crystal	space group	system	functional	remark	top optical phonon [cm-1]
Cs2PdH2	I4/mmm	-	PBEsol	without LO-TO splitting	1697
InAl3AsSb3	Amm2	-	PBEsol+SOC	without LO-TO splitting	337
Rh2CuAl	Fm-3m	-	LDA	without LO-TO splitting	317
Rh3Pd3Zn3InGa2	Cmm2	at 8 GPa	PBEsol	without LO-TO splitting	260
Au2AgZn	Fm-3m	at 16 GPa	WC	without LO-TO splitting	200
SrCu2In2	I4/mmm	-	HSE06	without LO-TO splitting	156
Sc2GeSe4	C2/m	-	LDA	without LO-TO splitting	283
PtSSe	R-3m	+3.6% shear strain between [1-100] and [0001]	rVV10	without LO-TO splitting	310
K4ZnSb2	R-3m	under biaxial strain of +2% in the (10-10) plane, other dimensions fixed	PBEsol	without LO-TO splitting	273
orthorhombic ZnAs	-	uniaxially strained by -0.8% along [010]	PBEsol	without LO-TO splitting	253
Heusler Co2FeSn	Fm-3m	-	HSE12s	without LO-TO splitting	219
spinel MgSc2Se4	Fd-3m	-	PBEsol	without LO-TO splitting	296
TiAuZn	P4mm	-	PET-OMat-S (machine-learned potential)	without LO-TO splitting	227
SrCa2F6	P-31m	+1.6% biaxial strain in the (0001) plane, other dimensions held	PBEsol	without LO-TO splitting	368
LuCuO2	P6_3/mmc	-	PBEsol	without LO-TO splitting	738
ZrCuAl2	P4/mmm	-	PBEsol	without LO-TO splitting	353
Cd2MgHg2ZnS6	Cm	-2% equibiaxial strain in (001)	r2SCAN	without LO-TO splitting	369
Sr2Mn2OS2F2	I4/mmm	-	SevenNet-l3i5 (machine-learned potential)	without LO-TO splitting	333
MgCu2ZrTe4	I-42m	-	PBEsol	without LO-TO splitting	247
LiRuP2O6	R3	-	SevenNet-l3i5 (machine-learned potential)	doubtful: it relaxed to a cell whose proportions differ from the given one's by over 8%; without LO-TO splitting	1171
InGa5Bi6	P3m1	on the lattice of InGa5Sb6	PBEsol	without LO-TO splitting	205
Ba2CaSnTe4	P2/m	-	r2SCAN	without LO-TO splitting	168
BiSeO	I4/mmm	-	r2SCAN	without LO-TO splitting	398
HfWSi	Pnma	-	PET-OMat-S (machine-learned potential)	without LO-TO splitting	400